DFT results

Calculations on the band of the symmetric C-H stretch of CH3 bonded to Si (3 modes per cell) at the reacting site before the step O-SiMe3* + MoO2Cl2 → O-MoO2Cl* + SiMe3Cl (earlier: SiMe3(NMe2) binds at O-H and loses NMe2 as HNMe2) on hydroxylated α-cristobalite SiO2(101) (single silanols, 4.9 OH/nm²) (1.6 nm² surface cell) with r2SCAN+rVV10 yield a mean bond distance of the stretching bonds of 1.095 Å and an axial component of the bond's Cartesian interatomic force constant of 30.0 eV/Å².
Calculations on the ligand transfer F* + GaCl3 → Cl* + GaFCl2, which hands Cl to a top Al atom (originally bonded to 2 O and 2 F) on amorphous Al2O3 with 7.2 F/nm² (1.11 nm² supercell) with ωB97M-V//r2SCAN+rVV10 (remark: r2SCAN+rVV10 missed its lab check on barriers; a higher saddle may lie on the way; a lower path may exist; one patch of a glass that a learned potential made; the surface is metastable, as it has a lower form) yield an intrinsic activation energy (relative to the adsorbed reactant) of 1.04 eV, a relative energy of the transition state, with the separated reactants as zero of -0.48 eV, a reverse reaction barrier with the products still adsorbed of 0.01 eV and an effective barrier including desorption, defined as the largest rise from any state to a later state of 2.09 eV.
With optB88-vdW//rev-vdW-DF2, we obtain for the CH2C(O)CHCHCHCH + O → CH2C(O)CHCHCHC + OH reaction with all species adsorbed on Pt(111) (remark: not checked against measurements) a reaction energy with each species adsorbed separately of 0.23 eV.
Calculations on NH2NH on CH2CHCH2-precovered Ir(111) (2.9 CH2CHCH2/nm²) (supercell area of 1.03 nm²) with optB88-vdW//rev-vdW-DF2 (remark: the same calculation in rev-vdW-DF2 missed its lab check on clean surfaces; the layer rearranges into a higher form than its reference, and a lower one may exist) yield a formation energy relative to NH3(g) and H2(g) of 1.01 eV and a change in adsorption energy relative to the clean surface (positive = weaker binding) of 0.61 eV.